Calculated properties

Q: What does ωB97X-D3(BJ) give for gaseous AsHF⁻ (singlet, anion of: fluorohydridoarsenic)?
A: The distance between the arsenic and hydrogen atoms is 1.539 Å, the distance between the arsenic and fluorine atoms is 1.849 Å and the θ_F-As-H is 93 deg.

Task: estimate the PBE0-D3(BJ) result for gaseous AsH2(OEt).
Answer: interatomic distance between the central arsenic atom and the hydrogen atom of the ligand 1.535 Å, interatomic distance between the central arsenic atom and the oxygen atom of the ligand 1.783 Å, IAO atomic charge at the As center 0.51 e and Bader charge of the central As atom 1.18 e